First-principles data

Q: What does r2SCAN meta-GGA give for La2GdScRuI5 [No. 1]?
A: The shear modulus is 12 GPa and the Young's modulus (Y) is 29 GPa.

Task: estimate the r2SCAN meta-GGA result for MgFeIr2 [No. 225].
Answer: shear modulus 109 GPa and Young's modulus (Y) 278 GPa

Q: What does r2SCAN+rVV10 give for Sc3HO2S2 [No. 156]?
A: The calculated bandgap is 2.18 eV.

Q: What does the RPA on the volume (on r2SCAN's orbitals) give for Al4GeO8 [P21/c]?
A: The V0 (RPA) is 8.72 Å3/atom.